Simulation summary

At the r2SCAN + spin-orbit coupling level, As₂Se₅ (Fdd2) shows a SOC-induced valence-band spin splitting of 15 meV and a conduction band spin-splitting energy of 33 meV.

At the r2SCAN + spin-orbit coupling level, C₉H₂₁Bi (Pc) shows a SOC-induced valence-band spin splitting of 41 meV, a coefficient α of the SOC-induced valence-band spin splitting of 0.21 eV Å, a conduction band spin-splitting energy of 98 meV and a conduction-band spin-splitting constant α of 0.69 eV Å.

At the r2SCAN + spin-orbit coupling level, Li₃S₈SnY₃ (R3̄m) shows a SOC-induced valence-band spin splitting of 0.00 meV, a coefficient α of the SOC-induced valence-band spin splitting of 0.00 eV Å, a conduction band spin-splitting energy of 0.00 meV and a conduction-band spin-splitting constant α of 0.00 eV Å.

At the r2SCAN + spin-orbit coupling level, Br₂Tl (Pnna) shows a SOC-induced valence-band spin splitting of 0.00 meV, a coefficient α of the SOC-induced valence-band spin splitting of 0.00 eV Å, a conduction band spin-splitting energy of 0.00 meV and a conduction-band spin-splitting constant α of 0.00 eV Å.

According to r2SCAN + spin-orbit coupling, Sr4(BO3)2(O2) (P-1) has a SOC-induced valence-band spin splitting of 0.00 meV, a coefficient α of the SOC-induced valence-band spin splitting of 0.00 eV Å, a conduction band spin-splitting energy of 0.00 meV and a conduction-band spin-splitting constant α of 0.00 eV Å.

According to r2SCAN + spin-orbit coupling, trigonal silver fulminate (AgCNO) (R-3) has a SOC-induced valence-band spin splitting of 0.00 meV, a coefficient α of the SOC-induced valence-band spin splitting of 0.00 eV Å, a conduction band spin-splitting energy of 0.00 meV and a conduction-band spin-splitting constant α of 0.00 eV Å.

According to r2SCAN + spin-orbit coupling, C₃H₁₀Cl₂N₂ (P2₁/c) has a SOC-induced valence-band spin splitting of 0.00 meV, a coefficient α of the SOC-induced valence-band spin splitting of 0.00 eV Å, a conduction band spin-splitting energy of 0.00 meV and a conduction-band spin-splitting constant α of 0.00 eV Å.

At the r2SCAN + spin-orbit coupling level, Ag₄S₅Ti (I4) shows a SOC-induced valence-band spin splitting of 6 meV, a conduction band spin-splitting energy of 0.00 meV and a conduction-band spin-splitting constant α of 0.13 eV Å.

At the r2SCAN + spin-orbit coupling level, LaNO₅Ta₂ (Pc) shows a SOC-induced valence-band spin splitting of 0.00 meV, a coefficient α of the SOC-induced valence-band spin splitting of 0.05 eV Å, a conduction band spin-splitting energy of 0.00 meV and a conduction-band spin-splitting constant α of 0.07 eV Å.

At the r2SCAN + spin-orbit coupling level, AuInTe2 (I-42m) shows a SOC-induced valence-band spin splitting of 20 meV, a conduction band spin-splitting energy of 25 meV and a conduction-band spin-splitting constant α of 0.54 eV Å.

At the r2SCAN + spin-orbit coupling level, C₁₀H₁₁NO₈Zn (P2₁) shows a SOC-induced valence-band spin splitting of 0.00 meV and a conduction band spin-splitting energy of 0.00 meV.

According to r2SCAN + spin-orbit coupling, C₁₀H₁₀ClNO₄ (P2₁/m) has a SOC-induced valence-band spin splitting of 0.00 meV, a coefficient α of the SOC-induced valence-band spin splitting of 0.00 eV Å, a conduction band spin-splitting energy of 0.00 meV and a conduction-band spin-splitting constant α of 0.00 eV Å.

According to r2SCAN + spin-orbit coupling, C₁₁H₁₄O₂S (P2₁) has a SOC-induced valence-band spin splitting of 0.00 meV and a conduction band spin-splitting energy of 0.00 meV.

According to r2SCAN + spin-orbit coupling, Ba₂O₂Sb₂Se₃ (C2/m) has a SOC-induced valence-band spin splitting of 0.00 meV, a coefficient α of the SOC-induced valence-band spin splitting of 0.00 eV Å, a conduction band spin-splitting energy of 0.00 meV and a conduction-band spin-splitting constant α of 0.00 eV Å.

According to r2SCAN + spin-orbit coupling, O₈ScSi₂Ta (I4̄m2) has a SOC-induced valence-band spin splitting of 0.00 meV, a conduction band spin-splitting energy of 38 meV and a conduction-band spin-splitting constant α of 0.17 eV Å.

At the r2SCAN + spin-orbit coupling level, BaBeO2 (P3121) shows a SOC-induced valence-band spin splitting of 36 meV and a conduction band spin-splitting energy of 4 meV.

At the r2SCAN + spin-orbit coupling level, CsF₅Rb₄ (C2/m) shows a SOC-induced valence-band spin splitting of 0.00 meV, a coefficient α of the SOC-induced valence-band spin splitting of 0.00 eV Å, a conduction band spin-splitting energy of 0.00 meV and a conduction-band spin-splitting constant α of 0.00 eV Å.

At the r2SCAN + spin-orbit coupling level, AlNa₃O₈P₂ (C2/m) shows a SOC-induced valence-band spin splitting of 0.00 meV, a coefficient α of the SOC-induced valence-band spin splitting of 0.00 eV Å, a conduction band spin-splitting energy of 0.00 meV and a conduction-band spin-splitting constant α of 0.00 eV Å.

At the r2SCAN + spin-orbit coupling level, GeNaO₅Pa (C2/c) shows a SOC-induced valence-band spin splitting of 0.00 meV, a coefficient α of the SOC-induced valence-band spin splitting of 0.00 eV Å, a conduction band spin-splitting energy of 0.00 meV and a conduction-band spin-splitting constant α of 0.00 eV Å.

According to r2SCAN + spin-orbit coupling, C₉H₁₂N₄O₄S (P1̄) has a SOC-induced valence-band spin splitting of 0.00 meV, a coefficient α of the SOC-induced valence-band spin splitting of 0.00 eV Å, a conduction band spin-splitting energy of 0.00 meV and a conduction-band spin-splitting constant α of 0.00 eV Å.

At the r2SCAN + spin-orbit coupling level, AgInSe₄Si (I4̄) shows a SOC-induced valence-band spin splitting of 22 meV, a coefficient α of the SOC-induced valence-band spin splitting of 0.34 eV Å and a conduction band spin-splitting energy of 0.00 meV.

According to r2SCAN + spin-orbit coupling, O₄PbSiZn (Pna2₁) has a SOC-induced valence-band spin splitting of 3 meV, a coefficient α of the SOC-induced valence-band spin splitting of 0.08 eV Å, a conduction band spin-splitting energy of 5 meV and a conduction-band spin-splitting constant α of 0.20 eV Å.

According to r2SCAN + spin-orbit coupling, F₅InLiRb (C2/c) has a SOC-induced valence-band spin splitting of 0.00 meV, a coefficient α of the SOC-induced valence-band spin splitting of 0.00 eV Å, a conduction band spin-splitting energy of 0.00 meV and a conduction-band spin-splitting constant α of 0.00 eV Å.

At the r2SCAN + spin-orbit coupling level, BrF₄NO (I4cm) shows a SOC-induced valence-band spin splitting of 0.00 meV and a conduction band spin-splitting energy of 0.00 meV.

According to r2SCAN + spin-orbit coupling, LaP3O9 (C2221) has a SOC-induced valence-band spin splitting of 0.00 meV and a conduction band spin-splitting energy of 2 meV.

At the r2SCAN + spin-orbit coupling level, C₄H₆LiN₃O₆ (P1̄) shows a SOC-induced valence-band spin splitting of 0.00 meV, a coefficient α of the SOC-induced valence-band spin splitting of 0.00 eV Å, a conduction band spin-splitting energy of 0.00 meV and a conduction-band spin-splitting constant α of 0.00 eV Å.

According to r2SCAN + spin-orbit coupling, AlMg₃Sb₃ (Pnma) has a SOC-induced valence-band spin splitting of 0.00 meV, a coefficient α of the SOC-induced valence-band spin splitting of 0.00 eV Å, a conduction band spin-splitting energy of 0.00 meV and a conduction-band spin-splitting constant α of 0.00 eV Å.

At the r2SCAN + spin-orbit coupling level, HfS₃Sr (R3c) shows a SOC-induced valence-band spin splitting of 0.00 meV, a coefficient α of the SOC-induced valence-band spin splitting of 0.13 eV Å, a conduction-band split-off energy of 0.21 eV, a conduction band spin-splitting energy of 24 meV and a conduction-band spin-splitting constant α of 0.40 eV Å.

According to r2SCAN + spin-orbit coupling, Bi₃CuS₆Sr (Pmc2₁) has a SOC-induced valence-band spin splitting of 33 meV and a conduction band spin-splitting energy of 170 meV.

At the r2SCAN + spin-orbit coupling level, C₉H₉N₃O₆RbS₂V (P1̄) shows a SOC-induced valence-band spin splitting of 0.00 meV, a coefficient α of the SOC-induced valence-band spin splitting of 0.00 eV Å, a conduction band spin-splitting energy of 0.00 meV and a conduction-band spin-splitting constant α of 0.00 eV Å.

At the r2SCAN + spin-orbit coupling level, C6H15CdN9O3 (Cc) shows a SOC-induced valence-band spin splitting of 0.00 meV and a conduction band spin-splitting energy of 2 meV.

According to r2SCAN + spin-orbit coupling, NbO₂ (I4₁/a) has a SOC-induced valence-band spin splitting of 0.00 meV, a coefficient α of the SOC-induced valence-band spin splitting of 0.00 eV Å, a conduction band spin-splitting energy of 0.00 meV and a conduction-band spin-splitting constant α of 0.00 eV Å.